Calculated properties

Within HSE06+D3, Cu2InAlSe4 (#82) is found to have a heat of formation of -0.64 eV/atom.

Within r²SCAN, the Fe3Pt13 (010) surface (#38) (remark: on the Fe3Pt5 side of (010), S next to Fe and Pt, H to Pt) is found to have a final-state energy for H2S dissociation onto adjacent sites (r2SCAN) of -1.89 eV.